Formula; Theory; Remark; Result
a single Ru adatom on Ru(0001) with a quarter monolayer of S; r2SCAN+rVV10; "not checked against measurements; functionals disagree on its spin; the added element's arrangement is assumed"; hopping diffusion barrier in the easiest direction 0.620 eV
Ru/Co(0001) (single Ru adatom, 0.25 ML S); r2SCAN+rVV10; "not checked against measurements; the added element's arrangement is assumed"; hopping diffusion barrier in the easiest direction 0.703 eV
single ruthenium adatom on Mo(110) whose surface layer is a quarter Bi; DFT-PBEsol; "not checked against measurements; the adatom is metastable, as it's lower once it enters or rearranges the surface; it may sink or react before it hops; the adatom is partly embedded, or the surface buckles under it; the added element's arrangement is assumed"; "hopping diffusion barrier in the easiest direction 1.287 eV; barrier for exchange with a surface atom 0.184 eV"
adsorbed Mo monomer on a pseudomorphic Co double layer on Cu(100); DFT-PBEsol; "not checked against measurements; functionals disagree on its spin; the added element's arrangement is assumed"; "hopping diffusion barrier in the easiest direction 0.655 eV; barrier for exchange with a surface atom 0.524 eV"
single ruthenium adatom on Ta(110) whose surface layer is a quarter Ni; DFT-PBEsol; "not checked against measurements; the added element's arrangement is assumed"; "hopping diffusion barrier in the easiest direction 1.160 eV; barrier for exchange with a surface atom 0.168 eV"
a single Cu adatom on W(110) with Ni in a quarter of its top layer; r2SCAN+rVV10; "not checked against measurements; the added element's arrangement is assumed"; hopping diffusion barrier in the easiest direction 0.561 eV
Ni/H/Si(100)-(2×1) (single Ni adatom, one H per dimer atom); DFT-PBEsol; "the same calculation in r2SCAN+rVV10 missed its lab check on barriers; the adatom is metastable, as it's lower once it enters or rearranges the surface; it lies within the top layers, so is no ordinary adatom"; "hopping diffusion barrier in the easiest direction 1.435 eV; hopping diffusion barrier in the second easiest direction 1.843 eV"
lone Ru adatom on a coherently strained 2 ML Ru overlayer on Ir(111); r2SCAN+rVV10; "not checked against measurements; the added element's arrangement is assumed"; hopping diffusion barrier in the easiest direction 0.599 eV
adsorbed Cu monomer on a pseudomorphic Ru double layer on Rh(111); r2SCAN+rVV10; "not checked against measurements; the slab's magnetism may be an artefact; the added element's arrangement is assumed"; hopping diffusion barrier in the easiest direction 0.114 eV
adsorbed S monomer on graphene; rev-vdW-DF2; the same calculation in r2SCAN+rVV10 missed its lab check on barriers; hopping diffusion barrier in the easiest direction 0.270 eV